First-principles data

Q: What does LAK give for the (110) face of tantalum monophosphide [#109] (thickness t = 7.1 Å) (remark: doubtful: it includes the strain energy of another functional's geometry)?
A: The E_surf is 2.18 J/m^2.

Q: What does r2SCAN meta-GGA give for the (11-20) face of Ni-Fe compound NiFe [#187] (thickness t = 4.9 Å)?
A: The maximum local spin moment is 3.129 Bohr magnetons.

Q: What does DFT (PBEsol) give for the (11-20) surface of CdZnS2 [P3m1] (7.9 Å film)?
A: The ionization energy is 6.13 eV.

Task: estimate the DFT (PBEsol) result for a substitutional Zn impurity at the Al site (next to 8 Al and 4 W) in W-Mo-Cu-Al compound WMoCuAl5 [#123] (1 in every 20 substituted).
Answer: lattice parameter a 3.751 Å, lattice parameter c 8.205 Å, average nearest-neighbor distance at the 12-coordinate dopant site 2.778 Å and ΔV_atom/V_atom -0.189 %

Task: estimate the MS2 result for the (0001) face of t-tellurium (thickness t = 5.9 Å).
Answer: conduction band minimum below the vacuum level 5.23 eV
As measured, Te (P3121) has an electron affinity of 4.6 eV.

Q: What does DFT (PBE) give for a substitutional Nb impurity at the Hf site (next to 4 C and 2 N) in Hf3TiCN3 [#99] (with 8.33% niobium)?
A: The D(E) averaged from about 0.4 eV below to about 0.4 eV above EF is 0.323 states/eV per atom.

Q: What does r2SCAN meta-GGA give for GeBi2Te4 [#160] (remark: doubtful)?
A: The CBM effective mass is 0.14 m0.

Q: What does DFT (PBE) give for the (11-20) face of InBP2 [#160] (thickness t = 5.4 Å)?
A: The computed min. direct gap is 0.458 eV.

Task: estimate the PBE+D3(BJ) result for a 2D form of hafnium molybdenum sulfide HfMoS4 [#6] (2L).
Answer: D(E) averaged from about 0.2 eV below to about 0.2 eV above EF 0.513 states/eV per atom

Task: estimate the DFT (PBEsol) result for WGeSi [#107].
Answer: lattice parameter a 3.252 Å, lattice parameter c 8.003 Å, mass per unit volume 11.16 g/cm3, mean NN distance 2.627 Å and separation of the closest pair of atoms 2.626 Å

Task: estimate the BLYP result for the (10-10) face of cinnabar mercury(II) telluride (thickness t = 17.8 Å) (remark: doubtful: it includes the strain energy of another functional's geometry).
Answer: E_surf 0.10 J/m^2

Task: estimate the optB86b-vdW result for a 2D form of 1T-hafnium(IV) sulfide (1-layer slab).
Answer: conduction band minimum below the vacuum level 5.26 eV